Calculations on Ba2Pd3Sb4 [I4/mmm] with r2SCAN yield a net magnetic moment of 0.00 μB per atom. With r2SCAN, we obtain for Co5Ga4Mn [P4/mmm] a bulk modulus of 177 GPa.